According to MACE-MPA-0 (machine-learned potential), the Mg-Pd-In compound Mg2Pd3In in R-3m, No. 166 has an energy of formation of -0.49 eV/atom.
According to r2SCAN meta-GGA, the cesium cadmium arsenide CsCdAs in P4/nmm, No. 129 has an energy of formation of -0.55 eV/atom.
At the HSE06 hybrid DFT level, the Sc-Au-Cu-Ag compound Sc4Au6CuAg in I4mm, No. 107 shows an energy of formation of -0.74 eV/atom.
At the r2SCAN meta-GGA level, BaLu3 in P4/mmm shows an energy of formation of 0.23 eV/atom.